Computed values

With r2SCAN+rVV10, we obtain for a surface In atom (bonded to 3 P, and to N of the adsorbate; 0.4 Å below the adsorbate-free surface's top heavy atom) beside intact adsorbed pyridine on bare (110) face of InP (coverage 0.68 per nm²) an In-P bond length (min) of 2.54 Å, a longest In-P bond distance of 2.55 Å and an In(surface)-N(adsorbate) bond distance of 2.31 Å.